DFT results

## V4Co5Sb5 (space group I-4, #82), ε_biax = +2% in the (100) plane, all other strains zero
DFT-PBEsol results
remark: doubtful
effective mass of electrons: 1.10 m0

## V5Pd (space group P4/mmm, #123)
optB88-vdW results
DOS within ~0.2 eV of EF: 1.158 states/eV per atom

## P2OS2 (space group C2/m, #12)
DFT (LDA) results
remark: doubtful: it includes the strain energy of another functional's geometry
ΔHf: -0.7 eV/atom

## Mo3Ru4Co (space group Cmm2, #35)
DFT-HSE06 results
elastic-constant Debye temperature TD: 455.1 K